Calculated properties

[r2SCAN] α-Al2O3 (R-3c), Hf(Al)–F(O) complex, charge-state-specific ground-state geometry (remark: the supercell may bias an open shell's anisotropy; not checked against measurements): sensitivity of the defect formation energy to biaxial tensile strain in the (001) plane, charge state +1, electron chemical potential at the VBM = -187 meV/%, minimum ∂E_form/∂ε over orientations, uniaxial tension along [100] with lateral relaxation, charge state +1, Fermi level at Ev = -130 meV/%, max. dE_f/dε over orientations (uniaxial stress ∥ [100], tensile ε > 0, q = +1, EF = E_VBM) = -23 meV/%